DFT results

PBEsol predicts that Fe₂CO (R3̄m, #166) (spins ferromagnetic) (remark: doubtful: it includes the strain energy of another functional's geometry) has an E_form of -0.24 eV/atom. LDA gives ordered AlP₀.₂₅As₀.₇₅ (R3m, #160) an E_form of -0.53 eV/atom. PBE predicts that ordered InAs₀.₇₅Sb₀.₂₅ (P3m1, #156) has an E_form of -0.18 eV/atom. PBEsol gives GaB₂N₂As (P3m1, #156) an E_form of -0.13 eV/atom. AM05 gives ordered Sn₀.₅Si₀.₅O₂ (Cmmm, #65) an E_form of -1.97 eV/atom. PBEsol predicts that Cs₆FeZnCl₁₀ (cesium iron zinc chloride) (I4̄2m, #121) has an E_form of -1.71 eV/atom. r2SCAN+D3(BJ) gives AgP₂SbSe₆ (C2, #5) an E_form of -0.19 eV/atom. MACE-MPA-0+D3(BJ) (machine-learned potential) gives GaNbO₄ (gallium niobium oxide) (P4̄m2, #115) an E_form of -2.35 eV/atom.